Simulation summary

r²SCAN+U gives sarcopside-type nickel orthophosphate an average potential for lithium uptake down to 1.5 V of 2.77 V, a Li storage capacity down to 1.5 V of 439 mAh/g, a volume expansion on discharge to 1.5 V vs. Li metal of 33 % and a proportion of total capacity available from complete Ni reduction of 100 %.